Calculated properties

- platinum(IV) selenide, atomically thin sheet, +1% uniaxial strain in its plane, at right angles to a shortest lattice vector: GGA-PBEsol calculated direct band gap 1.482 eV
- ZrPbSc2O6 (#31): MACE-MPA-0 (machine-learned potential) lowest zone-center optical phonon frequency (negative if imaginary) 67.55 cm⁻¹
- Ge3Si3N8 (P-6), +3% uniaxial strain along [1-100], other dimensions held: GGA-PBEsol calculated VBM–CBM gap 2.7 eV
- ordered Zr0.5Ti1.5VN3 (#25): GGA-PBEsol N(E) within ~0.4 eV of EF 0.574 states/eV per atom
- cubic rhenium(VI) oxide, +2% uniaxial strain along [001]: MACE-MPA-0 (machine-learned potential) total energy per atom referenced to zero strain 9.298 meV per atom, longitudinal stress in uniaxial tension (+) or compression (−) 10.63 GPa
- HfSi2O6 (#21), -2% uniaxial strain along [010]: GGA-PBE unit-cell parameter a 5.226 Å, lattice constant b 9.703 Å, unit cell dimension c 6.085 Å, ρ_calc 3.559 g/cm3, mean nearest-neighbour distance 1.663 Å, minimum first-shell coordination distance d_min of Hf 1.944 Å
- CuAu-type BiNa, at 0.5 GPa: revPBE N(E) within ~0.2 eV of EF 0.383 states/eV per atom, avg. Fermi velocity vF 10.03 10⁵ m/s
- WHf4Si5 (#166): r²SCAN unit-cell parameter a 3.730 Å, unit cell dimension c 45.61 Å, ρ_calc 9.414 g/cm3, mean nearest-neighbour distance 2.621 Å
- Co2VTa (#123): GGA-PBEsol N(E) within ~0.2 eV of EF 1.038 states/eV per atom, avg. Fermi velocity vF 2.513 10⁵ m/s, spin polarization near the Fermi level 21.20 %, largest on-site spin moment 0.313 μ_B
- RuCoNi2Si8 (P4mm): PET-OMat-S (machine-learned potential) formation enthalpy -0.4 eV/atom
- CuAl2 (#139), +2% uniaxial strain along [100], other dimensions held: GGA-PBEsol N(E) within ~0.2 eV of EF 0.370 states/eV per atom, longitudinal stress in uniaxial tension (+) or compression (−) 3.395 GPa
- TiHf2GeO8 (#3), -1.5% uniaxial strain along [001]: r²SCAN distance from Hf to its farthest first-shell neighbor 2.105 Å, mean transverse strain ε_trans 0.508 %
- AgLiO (#139), started as I-4m2: GGA-PBEsol (remark: doubtful: it includes the strain energy of another functional's geometry) formation enthalpy -1.0 eV/atom
- Ga2NAs (Pmn21): PBEsol+D3(BJ) (remark: doubtful: it includes the strain energy of another functional's geometry) formation enthalpy -0.3 eV/atom
- InGaBi2 (R-3m): r²SCAN formation enthalpy 0.1 eV/atom
- MgCdS2 (R-3m), +1.5% biaxial strain in the (0001) plane, other dimensions held: TASK average electron effective mass 0.35 m0
- SnZnO2 (#6), -0.75% biaxial strain in the (001) plane: GGA-PBE distance from O to its farthest first-shell neighbor 2.239 Å, out-of-plane strain ε⊥ for the (001) orientation 0.899 %
- lead monoxide, atomically thin sheet, +1% biaxial strain in its plane: MACE-MPA-0 (machine-learned potential) total energy per atom referenced to zero strain 1.236 meV per atom, average in-plane stress (tensile positive) 0.451 N/m
- moncheite (platinum ditelluride): GGA-PBEsol N(E) within ~0.2 eV of EF 0.425 states/eV per atom
- CdTiN2 (R-3m), +1.6% biaxial strain in the (0001) plane: GGA-PBEsol total energy per atom referenced to zero strain 7.150 meV per atom, avg. in-plane stress (+ = tension) 6.386 GPa
- ordered GeS0.25Te0.75 (#6): rev-vdW-DF2 volume 26 Å3/atom
- phosphorus(III) bromide (#173): r2SCAN+D3(BJ) formation enthalpy -0.6 eV/atom
- BiSbS3 (C2), +1.2% biaxial strain in the (100) plane: HSE calculated direct band gap 2.224 eV
- ordered Ge1.5SnSi0.5N4 (#6): GGA-PBEsol minimum first-shell coordination distance d_min of Ge 1.826 Å, distance from Ge to its farthest first-shell neighbor 1.868 Å
- Mo2W2TaC5 (#187), P-6m2 order with 13% unlike pairs: GGA-PBEsol formation enthalpy -0.2 eV/atom
- AlB3N4 (#215), +4.5% uniaxial strain along [111]: PBEsol+D3(BJ) total energy per atom referenced to zero strain 26.30 meV per atom, longitudinal stress in uniaxial tension (+) or compression (−) 26.68 GPa
- InGaSe2 (I222): SevenNet-l3i5 (machine-learned potential) lowest zone-center optical phonon frequency (negative if imaginary) -60.07 cm⁻¹
- Co3P2O9 (#108): PBE+U volume 13 Å3/atom
- molybdenum(IV) telluride, atomically thin sheet, -1.6% biaxial strain in its plane: WC N(E) within ~0.2 eV of EF 0.235 states/eV per atom, total energy per atom referenced to zero strain 7.330 meV per atom, average in-plane stress (tensile positive) -2.063 N/m
- Pt3IrSi4 (#6): PET-OMat-S (machine-learned potential) lowest zone-center optical phonon frequency (negative if imaginary) 27.37 cm⁻¹
- stannite CCdTS, +1.2% biaxial strain in the (001) plane: PBE+D3 total energy per atom referenced to zero strain 1.480 meV per atom, avg. in-plane stress (+ = tension) 0.890 GPa
- LiZr (#221), on the lattice of ZrRu: GGA-PBEsol mean nearest-neighbour distance 2.799 Å, average Li-site bond length (8 nearest neighbors) 2.799 Å